DFT results

chalcopyrite silver aluminum sulfide in I4̄2d, no. 122, temperature: 300
functional: PET-MAD, anharmonic (SCPH), on a structure that the potential relaxed and DFT didn't
lowest static phonon frequency in the supercell at 300 K (SCPH, machine-learned potential): 30 cm-1
lowest cell-doubling ω_static (SCPH, 300 K, MLIP): 34 cm-1
static-limit frequency of the softest q = 0 optical phonon (if polar) at 300 K from SCPH with a machine-learned force field: 37 cm-1
SCPH anharmonicity parameter σ at T = 300 K with quantum nuclear motion, using a machine-learning interatomic potential: 0.26
vibrational free energy F_vib at T = 300 K (SCPH, ML potential): -10.0 meV/atom
dynamical stabilization temperature (SCPH, machine-learned potential): 0.0 K